- Fe adatom on free-standing graphene with a 21.8° tilt grain boundary of pentagon-heptagon pairs, at its landing site: r²SCAN+rVV10 Bader partial charge of iron 0.88 e, μ_Fe (Hirshfeld) 2.67 μ_B, total magnetic moment 2 μ_B, shortest Fe-C distance 2.11 Å